Calculated properties

Zr₂InN [R3m] by DFT-r2SCAN → E_form -1.21 eV per atom
Ta4GeSiN2 [P-6m2] by DFT-r2SCAN → E_form -0.60 eV per atom
Sb₃AsO₂S₄ [Cm] by DFT (LDA) (remark: doubtful: it includes the strain energy of another functional's geometry) → E_form -0.62 eV per atom
BaSr₃Ga₄Si₄ [P6̄m2] by DFT-HSE06 → average volume per atom 24.7 A^3/atom
CdCo₂P₂ [I4/mmm] by SevenNet-l3i5 (machine-learned potential) → average volume per atom 13.4 A^3/atom
MgCd3Zn2O6 [P3m1] by DFT-PBEsol → minimum optical phonon frequency ω_min at the Γ point (imaginary modes negative) 28.84 cm⁻¹, isotropic average of the lattice thermal conductivity tensor at 300 K 7.599 W m-1 K-1, κph(300 K) perpendicular to the c axis 9.814 W m-1 K-1, average lattice thermal conductivity of the isotopically pure crystal at 300 K 7.914 W m-1 K-1
CsK3Au2P2 [Pm] by DFT-r2SCAN → crystal density 4.869 g/cm³, mean NN distance 2.898 angstrom, unit cell dimension a 6.175 angstrom, b-axis lattice constant 6.347 angstrom, c-axis length 6.437 angstrom, lattice parameter β (conventional cell) 107.4 deg
TiCr₅ [C2/m], at the lattice parameters of TiV₅ by r2SCAN+rVV10 → density of electronic states g(E) within roughly 0.2 eV on either side of the Fermi level 0.765 states/eV per atom